Within DFT (PBEsol), NbSi7C8 [P-4m2] is found to have a mean density of states in a window of roughly ±0.4 eV centred on EF of 0.260 states/eV per atom.
Within HSE12s, a neutral Cu interstitial in Ge5Si9C2 [Pmm2] (32-atom cell) is found to have a mean density of states in a window of roughly ±0.4 eV centred on EF of 0.107 states/eV per atom.
Within r2SCAN+rVV10, the Cu_Co defect (site 3 of 3) in NiPd2Pt2Co3 [P-4m2] (1 out of 12) is found to have a mean density of states in a window of roughly ±0.4 eV centred on EF of 0.854 states/eV per atom, a spin polarization near the Fermi level of -65.09 %, a M_tot per cell of 32.76 μB and a maximum local spin moment of 2.295 μB.
The O_i (q = 0) defect in Ta3S2 [I4/mmm] (25-atom supercell) was studied in rVV10, where its mean density of states in a window of roughly ±0.4 eV centred on EF equals 0.593 states/eV per atom.
The V_Cr (q = 0) defect (site 2 of 2) in Cr2MoNbC2 [P4mm] (24-atom supercell) was studied in DFT (r2SCAN), where its mean density of states in a window of roughly ±0.4 eV centred on EF equals 0.563 states/eV per atom.
A (0001)-oriented surface of Pd2Se3 [R-3c] (8.2 Å thick) was studied in DFT-LDA, where its mean density of states in a window of roughly ±0.4 eV centred on EF equals 0.759 states/eV per atom.
Pt3Hf2Mg2 [Cm] was studied in DFT (r2SCAN), where its mean density of states in a window of roughly ±0.4 eV centred on EF equals 0.306 states/eV per atom.
Nb substituting for Ti in TiCuSn4 [P4/mcc] (1 in 4) was studied in DFT (r2SCAN), where its mean density of states in a window of roughly ±0.4 eV centred on EF equals 0.565 states/eV per atom.